Computed values

compound  system  theory  remark  vertical emission energy if radiative (electron capture at charge 0) [eV]  vertical photoionization energy (electron release from charge -1) [eV]
monoclinic hafnium oxide  W_Hf-v_O, O sublattice position coordinated by 3 Hf atoms, mean separation 2.08 Å, total spin magnetization 2 μB (charge state 0), 3 μB (charge state -1), metastable state of the 0 defect  DD-r²SCAN  such values missed their lab check  0.78  2.91